{"compound": "BaZrTi2O7", "space_group": "C2", "method": "revTPSS", "energy of formation [eV per atom]": -3.08}
{"compound": "TaW2Se4Te2", "space_group": "P3m1", "method": "r2SCAN", "remark": "doubtful: it includes the strain energy of another functional's geometry", "energy of formation [eV per atom]": -0.46}
{"compound": "As4Te2S", "space_group": "R-3m", "method": "r2SCAN+D3(BJ)-ATM", "energy of formation [eV per atom]": -0.01}
{"compound": "Ba4Zn2N2AsP", "space_group": "Pm", "method": "MACE-MPA-0+D3(BJ) (machine-learned potential)", "energy of formation [eV per atom]": -0.78}
{"compound": "TaMn2Ga", "space_group": "P4/mmm", "method": "RPA@PBEsol", "remark": "doubtful: it includes the strain energy of another functional's geometry", "energy of formation [eV per atom]": -0.23}
{"compound": "YMn2PbSi", "space_group": "I4mm", "method": "MACE-MPA-0 (machine-learned potential)", "remark": "not the ground state", "energy of formation [eV per atom]": -0.21}
{"compound": "KLiTlAs", "space_group": "R3m", "method": "LDA", "energy of formation [eV per atom]": -0.43}
{"compound": "Mg2CdAs2O8", "space_group": "P-1", "method": "WC", "remark": "doubtful: it includes the strain energy of another functional's geometry", "energy of formation [eV per atom]": -1.75}
{"compound": "Zr2Mn3Ga", "space_group": "P6_3/mmc", "method": "PBE", "energy of formation [eV per atom]": -0.29}
{"compound": "Zr4AlCdC2", "space_group": "P-6m2", "method": "RPA@r2SCAN", "energy of formation [eV per atom]": -0.69}
{"compound": "NTe", "space_group": "Cmcm", "system": "started as Cmcm", "method": "rev-vdW-DF2", "remark": "doubtful: two programs disagree under rev-vdW-DF2", "energy of formation [eV per atom]": 0.81}
{"compound": "Cr2TiZr2N5", "space_group": "R3m", "method": "r2SCAN", "energy of formation [eV per atom]": -1.46}
{"compound": "MgCr5Se8", "space_group": "F-43m", "method": "PET-OMat-S (machine-learned potential)", "energy of formation [eV per atom]": -0.59}
{"compound": "MoNiB2", "space_group": "Pnma", "method": "PBEsol", "energy of formation [eV per atom]": -0.44}
{"compound": "PbZn5S6", "space_group": "P3m1", "method": "PET-OMat-S (machine-learned potential)", "energy of formation [eV per atom]": -0.71}
{"compound": "Ag2C3S3", "space_group": "P-1", "method": "PET-OMAD-S (machine-learned potential)", "energy of formation [eV per atom]": 0.13}